TaS2 (space group R-3m) was studied in rVV10, where its frequency of the lowest Γ-point optical mode (negative values denote imaginary frequencies) equals 204.9 1/cm.

InAlPAs (space group R3m) (+0.5% biaxial strain in the (0001) plane) was studied in r2SCAN, where its frequency of the lowest Γ-point optical mode (negative values denote imaginary frequencies) equals 65.57 1/cm, its lattice thermal conductivity (κ_xx + κ_yy + κ_zz)/3 at 300 K equals 36.92 W/(m K), its κ_ph(300 K) perpendicular to the c axis equals 39.36 W/(m K), its lattice thermal conductivity parallel to c (300 K) equals 32.05 W/(m K) and its Tr(κ_L)/3 at 300 K with zero isotopic mass variance equals 37.02 W/(m K).

Ti3MoC3N (space group R3m) was studied in PET-OMat-S (machine-learned potential), where its frequency of the lowest Γ-point optical mode (negative values denote imaginary frequencies) equals 121.2 1/cm.

Hf2ZrS3Se3 (space group P3m1, no. 156) was studied in r²SCAN+D3(BJ), where its frequency of the lowest Γ-point optical mode (negative values denote imaginary frequencies) equals 18.55 1/cm.